Within DD-RSH-CAM, SrAs2S4 (P1, no. 1) is found to have a calculated band gap of 2.58 eV.
Within MVS, PdKRbBr4 (Pmmm, no. 47) (under +2.25% shear between [001] and [100]) is found to have a calculated band gap of 1.41 eV.
Sc2LaO4I (P4/mmm, no. 123) was studied in HSE06, where its calculated band gap equals 2.50 eV.
WRhCu2 (P4/mmm) was studied in SG4, where its calculated band gap equals 0.00 eV.
Within HSE06, Zn2CuZr3 (P4/mmm, no. 123) (keeping the Ti3CuZn2 lattice) is found to have a calculated band gap of 0.00 eV.
CuAu-ordered AlGaN2 was studied in MN15, where its calculated band gap equals 5.99 eV.
TiWC2 (R-3m, no. 166) was studied in rev-vdW-DF2, where its calculated band gap equals 0.00 eV.
Within LDA (VWN), Mo2CuRh (I4/mmm) (on the lattice of Mo2IrRh) is found to have a calculated band gap of 0.00 eV.
barium metatitanate (BaTiO3) (R-3, no. 148) was studied in mBJ, where its calculated band gap equals 4.39 eV. As measured, BaTiO3 (perovskite) has a band gap of 3.2 eV (approximate, undoped).
Within rSCAN, half-Heusler NbIrGe (F-43m) (+1.5% uniaxial strain along [111]) is found to have a calculated band gap of 0.78 eV.
Within vdW-DF3-opt1, L12 SnPd3 (Pm-3m, no. 221) (+3% (110) biaxial strain) is found to have a calculated band gap of 0.00 eV.
Within r2SCAN, SrBa3O4 (Pm-3m, no. 221) (under +1.5% shear between [110] and [001]) is found to have a calculated band gap of 2.50 eV.